Simulation summary

- ZrS2 under PtSSe (Se-Pt-S from the bottom), AbC BaC-stacked bilayer, sites lettered from the bottom, anions in capitals, strained to a common lattice: HSE06-D3(BJ) on r2SCAN+rVV10 geometries (remark: not checked against measurements; sensitive to the layer spacing, which this method didn't relax) energy relative to AbC AcB stacking 20.83 meV per unit cell
- antiparallel bilayer of CdI2-type ZnBr2 on ZrS2 in AbC CbA stacking, sites lettered from the bottom, anions in capitals, strained to a common lattice: r2SCAN+rVV10 (remark: not checked against measurements) energy relative to AbC AcB stacking 62.07 meV per unit cell, interlayer spacing between the facing atomic planes 3.715 Å, electrostatic potential step (vacuum above minus below) 90.9 mV
- SnSe2 under ZrSSe (S-Zr-Se from the bottom), AbC BaC-stacked bilayer, sites lettered from the bottom, anions in capitals, strained to a common lattice: rev-vdW-DF2 (remark: not checked against measurements; sensitive to the choice of valence shells) energy relative to AbC AcB stacking -13.50 meV per unit cell, interlayer spacing between the facing atomic planes 2.988 Å
- an antiparallel bilayer of MgBr2 on ZrSe2 midway between AbC AcB and AbC BaC stacking, sites lettered from the bottom, anions in capitals, strained to a common lattice: rev-vdW-DF2 (remark: not checked against measurements; sensitive to the choice of valence shells) energy relative to AbC AcB stacking 16.69 meV per unit cell, interlayer spacing between the facing atomic planes 3.294 Å